Calculated properties

rev-vdW-DF2 run on WCrP2Cl2 (P-6m2) finished: ΔE_f = -0.04 eV per atom
WC run on Co3Ru2Si10 (I4/mmm) finished: ΔE_f = -0.42 eV per atom
PET-OMAD-S (machine-learned potential) run on B4AsSb3 (Amm2) finished: ΔE_f = 0.31 eV per atom
MACE-MPA-0 (machine-learned potential) run on Na2PbSnO4 (P-6m2) finished: ΔE_f = -1.48 eV per atom
PBE+U run on NaMnOF3 (P2_1) finished: ΔE_f = -2.52 eV per atom
PBE+D3(BJ) run on Ga4PN2Sb (I-42m) finished: ΔE_f = -0.04 eV per atom
rVV10 run on Si2C3 (R-3m) finished: ΔE_f = 0.50 eV per atom
PBEsol run on AgCd2AlTe4 (P1) finished: ΔE_f = -0.31 eV per atom